Calculated properties

When P42/nmc Nb4O5(201) on R-3m Th3N4(0001) is calculated with r2SCAN+rVV10, the minimum interfacial distance is 2.09 Å and the interface dipole barrier is 0.46 eV.
We ran r2SCAN+rVV10 on monoclinic ScAl3N4 (010) [wurtzite (11-20)] with an orthorhombic ScAlN2 (100) [wurtzite (11-20)] overlayer and found that its ideal work of separation is 1.85 J m⁻², its minimum interfacial distance is 1.82 Å and its interface dipole barrier is 1.08 eV.
When In0.75Ga0.25P/In0.25Al0.75As0.875P0.125 on GaAs(001) is calculated with HSE06 + spin-orbit coupling, the barrier height for electrons going from In0.75Ga0.25P to In0.25Al0.75As0.875P0.125 is 0.245 eV, the barrier height for holes going from In0.75Ga0.25P to In0.25Al0.75As0.875P0.125 is -0.028 eV, the theoretical band gap of In0.75Ga0.25P is 1.615 eV and the theoretical band gap of In0.25Al0.75As0.875P0.125 is 1.832 eV.
We ran r2SCAN+rVV10 with HSE06 band edges on the tetragonal ZnSnP2 (100)/tetragonal AlInAs2 (001) [zincblende (100)] heterointerface, lattice match 3 (remark: not checked against measurements) and found that its barrier height for holes going from ZnSnP2 to AlInAs2 is -0.05 eV and its barrier height for electrons going from AlInAs2 to ZnSnP2 is 0.26 eV.
We ran r2SCAN+rVV10 on P63/mmc TaS2(0001) on Fm-3m Cu(111) and found that its ideal work of separation is 1.65 J m⁻², its minimum interfacial distance is 2.21 Å and its contact potential is 1.20 eV.
When TiN(001) on LaGaO3(120) (orthorhombic perovskite structure) is calculated with r2SCAN+rVV10 (remark: this method failed its lab check), the ideal work of separation is 1.09 J m⁻², the adhesion energy Wad (capped at twice the metal's surface energy) is 1.09 J m⁻² and the contact angle is 113 deg.
When the NiAl/ZnTe (001) interface is calculated with r2SCAN with HSE06 band edges (remark: this method failed a lab check: a barrier's change between two contacts on one III–V crystal; this method failed a lab check: a barrier's change between two nitrides or other such compounds on Si or Ge), the n-SBH is 1.29 eV and the p-SBH is 0.67 eV.
When cubic RbF (100) with a fcc Pt (100) overlayer is calculated with r2SCAN+rVV10 (remark: this method failed a lab check: work of separation), the ideal work of separation is 0.38 J m⁻².